DFT results

crystal & space group & case & observed & method & result \\
\hline
orthorhombic PdAuRe2N4 & Pmmm, orthorhombic & - & - & r²SCAN & surface energy of the lowest termination of the easiest face at the N-rich limit 0.78 J/m² \\
orthorhombic Tl3VO4 & Imm2, orthorhombic & - & - & r²SCAN & volume 19.7 Å³ per atom \\
HfTa2C2 & R-3m & - & - & GGA-PBEsol & formation energy -0.80 eV per atom \\
bixbyite Al2O3 & - & compare: structure & Al2O3 (phase not stated): band gap = 8.8 eV (approximate) & RPBE & band gap in RPBE 5.12 eV \\
TaMnSi & Pnma & - & - & r²SCAN & formation energy -0.58 eV per atom \\
Li3Bi3Te2O12 & Ia-3d & - & - & GGA-PBEsol & calculated band gap 2.94 eV \\
rhombohedral Hf6C2N5 & R-3m, rhombohedral & (0001)-oriented surface & - & r²SCAN & work function 6.75 eV \\
t-PtBi2 & - & - & PtBi2 (pyrite, Pa-3): density = 13.526 g/cm³ (298 K) & r2SCAN+rVV10 & density 13.05 g/cm³; energy above competing phases 51 meV/atom; cohesive energy 3.96 eV/atom; states at Fermi level 0.30 per eV per atom \\
orthorhombic Zr4AlN2 & Cmcm, orthorhombic & - & - & r²SCAN & bulk modulus 168 GPa \\
hexagonal Re5B6 & P63/mmc, hexagonal & dilute Cu solute & - & r²SCAN & heat of solution of Cu 3.11 eV; heat of solution of Cu at saturation 3.11 eV; change of volume by one atom of Cu -0.6 Å³; excess of the heat at saturation over that from the element 0.00 eV \\
BaAg2SiTe4 & I222 & - & - & r2SCAN+rVV10 & volume 31.5 Å³ per atom \\
alpha-ThSi2-type LaGe2 & I41/amd, tetragonal & - & - & r²SCAN & magnetic moment 0.00 μB per atom \\